Computed values

* Mg2Zn2S3Te (P3m1), at 2 GPa: HSE06 (remark: without LO-TO splitting) top zone-centre optical mode 417 cm⁻¹
* Hf6Al3CN2 (C2/m): optB88-vdW (remark: doubtful: it includes the strain energy of another functional's geometry) ΔEf -1.02 eV atom⁻¹
* Hf2GaC (R-3m), +1.5% uniaxial strain along [11-20], other dimensions held: MS-B86bl mean density of states in a window of roughly ±0.2 eV centred on EF 0.276 states/eV per atom, average Fermi velocity 6.532 10⁵ m/s
* wurtz-kesterite Cu2ZnSiS4: r²SCAN shortest Cu–X distance (X in the first shell) 2.275 Å, maximum distance from Cu to its first-shell neighbors 2.334 Å